Simulation summary

With RPBE//r2SCAN+rVV10, we obtain for the reaction MoOCl4 → MoOCl3* + Cl* (dissociative adsorption) on adsorbate-free Co(0001) (in-plane supercell area 0.84 nm²) (remark: not checked against measurements) an adsorption energy before reaction (negative if bound) of -1.31 eV, a reaction energy (from the separated reactants to the product) of -1.64 eV and a reaction energy (from the separated reactants to the product, at the best site found) of -1.62 eV.

With DFT (r2SCAN), we obtain for Si2Ti(110) surface (Fddd) (C54 crystal indexed with b < a < c, cleaved between atomic layers separated by 0.72 Å, 16.5 Å slab ending in Si at top and bottom, after relaxation in the 1×1 cell, Si atom 2.29 Å deeper than the outermost atom) (remark: r2SCAN probably overstates the clean faces' magnetism) an outward displacement from the bulk site of -0.16 Å, a lateral displacement from the bulk site of 0.08 Å, a Bader charge of -0.73 e and a shortest Si-Si distance of 2.375 Å.

Calculations on a surface O atom (bonded to H and 2 Al, and to Si of the adsorbate; donating 2 H bonds to O; 0.1 Å above the adsorbate-free surface's top heavy atom; one of 2 alike) beside the adsorbed product of the step O-H* + Si2Cl6 → O-Si(SiCl3)Cl2* + HCl (SiCl3 = trichlorosilyl) on hydroxylated α-Al2O3(0001), with 15.3 bridging OH per nm² (coverage 0.73 per nm²) with PBEsol ΔSCF on r2SCAN+rVV10 geometries (remark: its lab check passed, but had no case like this; the product may have lower forms) yield a core-level O 1s binding energy (from the vacuum level of the adsorbate-free surface, calibrated to one measured line) of 536.34 eV and a core-level O 1s binding-energy shift (relative to the substrate's own line) of 2.00 eV.

With ωB97M-V//ωB97X-D3(BJ), we obtain for the gas-phase dissociative ionization e⁻ + GaCl2(NMe2) → GaCl2⁺ + NMe2 + 2 e⁻ (remark: not checked against measurements) a thermochemical threshold energy at 0 K of 11.26 eV.